Computed values

Q: What does DFT (PBEsol) give for K2SnSe3 [P-1] (-1.5% biaxial strain in the (001) plane, other dimensions held) (remark: without LO-TO splitting)?
A: The highest zone-center phonon is 262 cm-1.